Calculated properties

With r²SCAN, we obtain for monoclinic PuCrNa2S4 in P2/m a 3d-projected electron count per Cr site in the occupied bands of 4.6, a chromium 3d band centre (filled states only, Fermi level at zero) of -3.12 eV, a 6d-projected electron count per Pu site in the occupied bands of 2.2, a 5f-projected electron count per Pu site in the occupied bands of 5.3, a plutonium 5f band centre (filled states only, Fermi level at zero) of -0.98 eV and a 3p-projected electron count per S site in the occupied bands of 4.8.
With r²SCAN+U, we obtain for tetragonal FeCo2O4 in P4122 a 3d-projected electron count per Co site in the occupied bands of 7.2, a centroid of the occupied Co 3d PDOS (E_VBM = 0) of -2.69 eV, a 3d-projected electron count per Fe site in the occupied bands of 5.6, a centroid of the occupied Fe 3d PDOS (E_VBM = 0) of -6.18 eV, a 2p-projected electron count per O site in the occupied bands of 5.1 and a centroid of the occupied O 2p PDOS (E_VBM = 0) of -3.85 eV.
Calculations on Hf3VS8 in C2/m with r²SCAN+rVV10 yield a 5d-projected electron count per Hf site in the occupied bands of 2.6, a 3d-projected electron count per V site in the occupied bands of 3.5, a vanadium 3d band centre (filled states only, Fermi level at zero) of -2.42 eV, a 3p-projected electron count per S site in the occupied bands of 4.5 and a sulfur 3p band centre (filled states only, Fermi level at zero) of -2.58 eV.
With r²SCAN, we obtain for triclinic CrGeOS in P1 a 2p-projected electron count per O site in the occupied bands of 5.0, a centroid of the occupied O 2p PDOS (E_VBM = 0) of -4.88 eV, a 3p-projected electron count per S site in the occupied bands of 4.5 and a centroid of the occupied S 3p PDOS (E_VBM = 0) of -3.87 eV.
With r²SCAN+rVV10, we obtain for rhombohedral UIn3Na3Se8 in R-3m a 5s-projected electron count per In site in the occupied bands of 1.0, a centroid of the occupied In 5s PDOS (E_VBM = 0) of -6.36 eV, a 5p-projected electron count per In site in the occupied bands of 1.6, a 6d-projected electron count per U site in the occupied bands of 2.3, a 5f-projected electron count per U site in the occupied bands of 2.9 and a centroid of the occupied U 5f PDOS (E_VBM = 0) of -0.56 eV.
Calculations on monoclinic AmAuBr6 in C2/m with r²SCAN+rVV10 yield a 5d-projected electron count per Au site in the occupied bands of 9.2, a centroid of the occupied Au 5d PDOS (E_VBM = 0) of -4.44 eV, a 6d-projected electron count per Am site in the occupied bands of 1.9, a 5f-projected electron count per Am site in the occupied bands of 6.3, a centroid of the occupied Am 5f PDOS (E_VBM = 0) of -0.73 eV and a 4p-projected electron count per Br site in the occupied bands of 5.2.
Calculations on monoclinic AuBa6P2I3 in C2/m with r²SCAN+rVV10 yield a 5p-projected electron count per Ba site in the occupied bands of 6.0, a barium 5p band centre (filled states only, Fermi level at zero) of -14.40 eV, a 5d-projected electron count per Au site in the occupied bands of 9.8, a gold 5d band centre (filled states only, Fermi level at zero) of -4.76 eV, a 3p-projected electron count per P site in the occupied bands of 5.0 and a phosphorus 3p band centre (filled states only, Fermi level at zero) of -1.96 eV.
With r²SCAN+rVV10, we obtain for K8Br4Cl3 in C2/m a 3p-projected electron count per K site in the occupied bands of 5.9, a centroid of the occupied K 3p PDOS (E_VBM = 0) of -15.57 eV, a 4p-projected electron count per Br site in the occupied bands of 5.8, a centroid of the occupied Br 4p PDOS (E_VBM = 0) of -4.69 eV, a 3p-projected electron count per Cl site in the occupied bands of 5.8 and a centroid of the occupied Cl 3p PDOS (E_VBM = 0) of -4.96 eV.
Calculations on La6IO12 in R-3 with r²SCAN yield a 2p-projected electron count per O site in the occupied bands of 4.8 and a centroid of the occupied O 2p PDOS (E_VBM = 0) of -2.99 eV.
With r²SCAN+U+rVV10, we obtain for triclinic Ti3AtCl7 in P1 a 3d-projected electron count per Ti site in the occupied bands of 2.5, a centroid of the occupied Ti 3d PDOS (E_VBM = 0) of -2.45 eV, a 6p-projected electron count per At site in the occupied bands of 5.1, a centroid of the occupied At 6p PDOS (E_VBM = 0) of -2.67 eV, a 3p-projected electron count per Cl site in the occupied bands of 5.5 and a centroid of the occupied Cl 3p PDOS (E_VBM = 0) of -4.00 eV.
With r²SCAN+U+rVV10, we obtain for triclinic Cu2RbCs2Br6 in P-1 a 5p-projected electron count per Cs site in the occupied bands of 6.0, a centroid of the occupied Cs 5p PDOS (E_VBM = 0) of -7.36 eV, a 4p-projected electron count per Rb site in the occupied bands of 6.0, a centroid of the occupied Rb 4p PDOS (E_VBM = 0) of -10.04 eV, a 3d-projected electron count per Cu site in the occupied bands of 9.7 and a centroid of the occupied Cu 3d PDOS (E_VBM = 0) of -2.45 eV.
With r²SCAN, we obtain for Ba2PtIrO6 in C2/m a 5p-projected electron count per Ba site in the occupied bands of 5.9, a centroid of the occupied Ba 5p PDOS (E_VBM = 0) of -11.79 eV, a 5d-projected electron count per Pt site in the occupied bands of 8.2, a centroid of the occupied Pt 5d PDOS (E_VBM = 0) of -2.93 eV, a 5d-projected electron count per Ir site in the occupied bands of 6.2 and a centroid of the occupied Ir 5d PDOS (E_VBM = 0) of -5.01 eV.
Calculations on La2RuC in Immm with r²SCAN+rVV10 yield a 5d-projected electron count per La site in the occupied bands of 2.0, a lanthanum 5d band centre (filled states only, Fermi level at zero) of -1.83 eV, a 4f-projected electron count per La site in the occupied bands of 0.2, a lanthanum 4f band centre (filled states only, Fermi level at zero) of -1.78 eV, a 4d-projected electron count per Ru site in the occupied bands of 7.1 and a ruthenium 4d band centre (filled states only, Fermi level at zero) of -2.30 eV.
With r²SCAN, we obtain for Pu2N2Se in P-3m1 a 4p-projected electron count per Se site in the occupied bands of 4.3 and a centroid of the occupied Se 4p PDOS (E_VBM = 0) of -2.70 eV.
Calculations on rhombohedral NpNCl in R-3m with r²SCAN+rVV10 yield a 3p-projected electron count per Cl site in the occupied bands of 5.3 and a centroid of the occupied Cl 3p PDOS (E_VBM = 0) of -4.13 eV.
With r²SCAN, we obtain for orthorhombic Zr2CeLiN4 in Cmcm a 5d-projected electron count per Ce site in the occupied bands of 1.5, a cerium 5d band centre (filled states only, Fermi level at zero) of -3.77 eV, a 4f-projected electron count per Ce site in the occupied bands of 1.1, a cerium 4f band centre (filled states only, Fermi level at zero) of -0.88 eV, a 4d-projected electron count per Zr site in the occupied bands of 2.1 and a zirconium 4d band centre (filled states only, Fermi level at zero) of -4.06 eV.
Calculations on monoclinic Np2Tl3LiS6 in C2/m with r²SCAN+rVV10 yield a 3p-projected electron count per S site in the occupied bands of 4.5 and a centroid of the occupied S 3p PDOS (E_VBM = 0) of -2.11 eV.
With r²SCAN+U, we obtain for Ce6PuO12 in R-3 a 4f-projected electron count per Ce site in the occupied bands of 1.0 and a cerium 4f band centre (filled states only, Fermi level at zero) of -1.07 eV.
With r²SCAN, we obtain for tetragonal Sr5Ge2P in I4/mcm a 4s-projected electron count per Ge site in the occupied bands of 1.6, a centroid of the occupied Ge 4s PDOS (E_VBM = 0) of -7.69 eV, a 4p-projected electron count per Ge site in the occupied bands of 4.0, a centroid of the occupied Ge 4p PDOS (E_VBM = 0) of -1.41 eV, a 3p-projected electron count per P site in the occupied bands of 4.9 and a centroid of the occupied P 3p PDOS (E_VBM = 0) of -2.07 eV.
Calculations on triclinic Co3K6Cl14 in P1 with r²SCAN+U+rVV10 yield a 3p-projected electron count per K site in the occupied bands of 6.0, a centroid of the occupied K 3p PDOS (E_VBM = 0) of -11.58 eV, a 3d-projected electron count per Co site in the occupied bands of 7.0, a centroid of the occupied Co 3d PDOS (E_VBM = 0) of -4.16 eV, a 3p-projected electron count per Cl site in the occupied bands of 5.6 and a centroid of the occupied Cl 3p PDOS (E_VBM = 0) of -1.77 eV.
With r²SCAN+rVV10, we obtain for PaOBr in P2/m a 4p-projected electron count per Br site in the occupied bands of 5.2 and a centroid of the occupied Br 4p PDOS (E_VBM = 0) of -4.81 eV.
Calculations on monoclinic MnCo2O6 in C2/m with r²SCAN+U+rVV10 yield a 3d-projected electron count per Co site in the occupied bands of 6.9, a centroid of the occupied Co 3d PDOS (E_VBM = 0) of -3.56 eV, a 3d-projected electron count per Mn site in the occupied bands of 4.8, a centroid of the occupied Mn 3d PDOS (E_VBM = 0) of -3.78 eV, a 2p-projected electron count per O site in the occupied bands of 4.8 and a centroid of the occupied O 2p PDOS (E_VBM = 0) of -2.96 eV.
Calculations on monoclinic Cu3AsO6 in C2/c with r²SCAN yield a 2p-projected electron count per O site in the occupied bands of 5.0 and a centroid of the occupied O 2p PDOS (E_VBM = 0) of -3.90 eV.
With r²SCAN+rVV10, we obtain for tetragonal Y2LaSb2 in P4/mbm a 5s-projected electron count per Sb site in the occupied bands of 1.5, an antimony 5s band centre (filled states only, Fermi level at zero) of -9.65 eV, a 5p-projected electron count per Sb site in the occupied bands of 3.7 and an antimony 5p band centre (filled states only, Fermi level at zero) of -2.90 eV.
With r²SCAN+U, we obtain for monoclinic AgMoS2O8 in C2/m a 4d-projected electron count per Ag site in the occupied bands of 10, a centroid of the occupied Ag 4d PDOS (E_VBM = 0) of -0.93 eV, a 4d-projected electron count per Mo site in the occupied bands of 4.0, a centroid of the occupied Mo 4d PDOS (E_VBM = 0) of -2.85 eV, a 3p-projected electron count per S site in the occupied bands of 1.2 and a centroid of the occupied S 3p PDOS (E_VBM = 0) of -7.48 eV.
With r²SCAN+rVV10, we obtain for rhombohedral FeCe3Tl3Se8 in R-3m a 4f-projected electron count per Ce site in the occupied bands of 1.1 and a cerium 4f band centre (filled states only, Fermi level at zero) of -0.50 eV.
Calculations on cubic SbTe3O8 in Ia-3 with r²SCAN yield a 5s-projected electron count per Sb site in the occupied bands of 1.2, a centroid of the occupied Sb 5s PDOS (E_VBM = 0) of -8.10 eV, a 5p-projected electron count per Sb site in the occupied bands of 1.1, a centroid of the occupied Sb 5p PDOS (E_VBM = 0) of -7.07 eV, a 5s-projected electron count per Te site in the occupied bands of 1.4 and a centroid of the occupied Te 5s PDOS (E_VBM = 0) of -10.58 eV.
With r²SCAN, we obtain for hexagonal Y3Sr in P-6m2 a 4d-projected electron count per Y site in the occupied bands of 2.0 and an yttrium 4d band centre (filled states only, Fermi level at zero) of -0.86 eV.
With r²SCAN+rVV10, we obtain for monoclinic IrBa2Ge in Cm a 4p-projected electron count per Ge site in the occupied bands of 3.3 and a germanium 4p band centre (filled states only, Fermi level at zero) of -2.92 eV.
With r²SCAN+rVV10, we obtain for hexagonal CeHBrCl in P63mc a 5d-projected electron count per Ce site in the occupied bands of 1.7, a 4f-projected electron count per Ce site in the occupied bands of 1.2, a centroid of the occupied Ce 4f PDOS (E_VBM = 0) of -0.35 eV, a 1s-projected electron count per H site in the occupied bands of 1.1, a centroid of the occupied H 1s PDOS (E_VBM = 0) of -3.39 eV and a 4p-projected electron count per Br site in the occupied bands of 5.3.
Calculations on orthorhombic UCoRbS3 in Cmcm with r²SCAN yield a 4p-projected electron count per Rb site in the occupied bands of 6.0, a rubidium 4p band centre (filled states only, Fermi level at zero) of -11.92 eV, a 3d-projected electron count per Co site in the occupied bands of 7.6, a cobalt 3d band centre (filled states only, Fermi level at zero) of -2.52 eV, a 6d-projected electron count per U site in the occupied bands of 2.5 and a 5f-projected electron count per U site in the occupied bands of 3.0.
Calculations on monoclinic UCr2Tl3Te6 in C2/m with r²SCAN+rVV10 yield a 5f-projected electron count per U site in the occupied bands of 3.1, a uranium 5f band centre (filled states only, Fermi level at zero) of -0.66 eV, a 5s-projected electron count per Te site in the occupied bands of 1.7, a tellurium 5s band centre (filled states only, Fermi level at zero) of -11.29 eV, a 5p-projected electron count per Te site in the occupied bands of 4.4 and a tellurium 5p band centre (filled states only, Fermi level at zero) of -2.81 eV.